We ran DFT-r2SCAN on a (012) slab of B4CoMn3 [Pm] (remark: on the MnB side of (012), O next to Mn, H to B and Mn) and found that its barrier to splitting adsorbed H2O in r2SCAN is 1.01 eV, its barrier to splitting gaseous H2O in r2SCAN is 0.32 eV and its transition-state energy for splitting H2O in r2SCAN is 0.32 eV.

When the (102) surface of CdIn2GeAs4 [I-42m] is calculated with DFT-r2SCAN (remark: on (102), O next to In, H to As), the barrier to splitting adsorbed H2O in r2SCAN is 0.72 eV, the energy of H2O's fragments side by side in r2SCAN is -0.28 eV and the transition-state energy for splitting H2O in r2SCAN is -0.079 eV.

We ran DFT-r2SCAN on a (100) slab of rock-salt titanium(III) nitride [Fm-3m] (remark: on (100), O next to Ti, H to N and Ti) and found that its barrier to splitting adsorbed H2O in r2SCAN is 0.39 eV and its transition-state energy for splitting H2O in r2SCAN is -0.17 eV.

When a (100) slab of Ge4Ta3Y2 [P2_1/c] is calculated with DFT-r2SCAN (remark: on (100), O next to Ta and Y, H to Ge and Ta), the barrier to splitting adsorbed H2O in r2SCAN is 0.29 eV and the transition-state energy for splitting H2O in r2SCAN is -0.727 eV.

When a (0001) slab of Ir3Ru4 [P6_3/m] is calculated with DFT-r2SCAN (remark: on (0001), O next to Ru, H to Ir), the barrier to splitting adsorbed H2O in r2SCAN is 0.80 eV, the barrier to splitting gaseous H2O in r2SCAN is 0.15 eV, the energy of H2O's fragments side by side in r2SCAN is -1.03 eV and the transition-state energy for splitting H2O in r2SCAN is 0.152 eV.

We ran DFT-r2SCAN on the (130) surface of Zr4GeN2 [Cmcm] (remark: on (130), next to Zr) and found that its barrier to splitting adsorbed H2O in r2SCAN is 0.14 eV, its energy of H2O's fragments side by side in r2SCAN is -2.91 eV and its transition-state energy for splitting H2O in r2SCAN is -0.716 eV.

We ran DFT-r2SCAN on a (001) slab of Hf2N3Zr2 [C2/m] (remark: on (001), next to Hf) and found that its barrier to splitting adsorbed H2O in r2SCAN is 0.06 eV and its transition-state energy for splitting H2O in r2SCAN is -1.027 eV.

We ran DFT-r2SCAN on the (110) surface of AgAuZn2 [Fm-3m] (remark: on (110), O next to Zn, H to Au) and found that its barrier to splitting adsorbed H2O in r2SCAN is 1.04 eV, its barrier to splitting gaseous H2O in r2SCAN is 0.72 eV and its transition-state energy for splitting H2O in r2SCAN is 0.721 eV.

When the (010) surface of TaWB [Cm] is calculated with DFT-r2SCAN (remark: on (010), O nearest to Ta, H to W), the barrier to splitting adsorbed H2O in r2SCAN is 0.04 eV and the transition-state energy for splitting H2O in r2SCAN is -0.806 eV.

When the (100) surface of YZr3N4 [Pm-3m] is calculated with DFT-r2SCAN (remark: on the ZrN side of (100), O next to Zr, H to N and Zr), the barrier to splitting adsorbed H2O in r2SCAN is 0.10 eV and the transition-state energy for splitting H2O in r2SCAN is -0.614 eV.

When the (111) surface of Hf3Zn3C [Fd-3m] is calculated with DFT-r2SCAN (remark: on the Hf side of (111), next to Hf), the barrier to splitting adsorbed H2O in r2SCAN is 0.20 eV, the energy of H2O's fragments side by side in r2SCAN is -3.23 eV and the transition-state energy for splitting H2O in r2SCAN is -0.894 eV.

We ran DFT-r2SCAN on a (112) slab of N2Zr5 [C2/c] (remark: on (112), nearest to Zr) and found that its barrier to splitting adsorbed H2O in r2SCAN is 0.11 eV and its transition-state energy for splitting H2O in r2SCAN is -0.992 eV.

When a (111) slab of Pb3Th [Pm-3m] is calculated with DFT-r2SCAN (remark: on (111), O next to Th, H to Pb and Th), the barrier to splitting adsorbed H2O in r2SCAN is 0.68 eV, the energy of H2O's fragments side by side in r2SCAN is -1.24 eV and the transition-state energy for splitting H2O in r2SCAN is -0.184 eV.

We ran DFT-r2SCAN on a (101) slab of GaSb2Ti5 [I4/mcm] (remark: on (101), nearest to Ti) and found that its barrier to splitting adsorbed H2O in r2SCAN is 0.14 eV and its transition-state energy for splitting H2O in r2SCAN is -1.076 eV.

When the (130) surface of Hf4GaC2 [Cmcm] is calculated with DFT-r2SCAN (remark: on (130), next to Hf), the barrier to splitting adsorbed H2O in r2SCAN is 0.22 eV and the transition-state energy for splitting H2O in r2SCAN is -0.814 eV.

We ran DFT-r2SCAN on a (100) slab of CuRh3Zn4 [I4/mmm] (remark: on (100), O next to Cu and Zn, H to Rh) and found that its barrier to splitting adsorbed H2O in r2SCAN is 0.70 eV, its barrier to splitting gaseous H2O in r2SCAN is 0.32 eV, its energy of H2O's fragments side by side in r2SCAN is -0.68 eV and its transition-state energy for splitting H2O in r2SCAN is 0.323 eV.

We ran DFT-r2SCAN on a (0001) slab of CaCu2Si [P6_3/mmc] (remark: on the Ca side of (0001), next to Ca) and found that its barrier to splitting adsorbed H2O in r2SCAN is 0.13 eV, its energy of H2O's fragments side by side in r2SCAN is -3.29 eV and its transition-state energy for splitting H2O in r2SCAN is -0.633 eV.

We ran DFT-r2SCAN on the (131) surface of Hf6C5 [C2/m] (remark: on (131), O next to Hf, H to C and Hf) and found that its barrier to splitting adsorbed H2O in r2SCAN is 0.20 eV and its transition-state energy for splitting H2O in r2SCAN is -0.707 eV.

We ran DFT-r2SCAN on the (112) surface of TaNb2B4 [Immm] (remark: on (112), O next to Nb, H to B and Nb) and found that its barrier to splitting adsorbed H2O in r2SCAN is 0.50 eV, its transition-state energy for splitting H2O in r2SCAN is -0.445 eV and its energy of H2O's fragments side by side in r2SCAN is -1.82 eV.

We ran DFT-r2SCAN on a (10-10) slab of Hf5NiSn3 [P6_3/mcm] (remark: on (10−10), O next to Hf, H to Hf and Sn) and found that its barrier to splitting adsorbed H2O in r2SCAN is 0.40 eV and its transition-state energy for splitting H2O in r2SCAN is -0.535 eV.

When a (001) slab of BGeTa4 [P4/nbm] is calculated with DFT-r2SCAN (remark: on (001), nearest to Ta), the barrier to splitting adsorbed H2O in r2SCAN is 0.06 eV and the transition-state energy for splitting H2O in r2SCAN is -0.673 eV.

We ran DFT-r2SCAN on a (211) slab of dicobalt boride (Co2B) [I4/mcm] (remark: on (211), nearest to Co) and found that its barrier to splitting adsorbed H2O in r2SCAN is 0.86 eV, its barrier to splitting gaseous H2O in r2SCAN is 0.19 eV, its energy of H2O's fragments side by side in r2SCAN is -0.93 eV and its transition-state energy for splitting H2O in r2SCAN is 0.189 eV.

When a (0001) slab of Fe6Ge5Li [R-3m] is calculated with DFT-r2SCAN (remark: on the Fe side of (0001), next to Fe), the barrier to splitting adsorbed H2O in r2SCAN is 0.66 eV, the barrier to splitting gaseous H2O in r2SCAN is 0.23 eV, the energy of H2O's fragments side by side in r2SCAN is -1.32 eV and the transition-state energy for splitting H2O in r2SCAN is 0.23 eV.

We ran DFT-r2SCAN on a (110) slab of NbTa3 [Fm-3m] (remark: on (110), next to Ta) and found that its barrier to splitting adsorbed H2O in r2SCAN is 0.15 eV and its transition-state energy for splitting H2O in r2SCAN is -0.553 eV.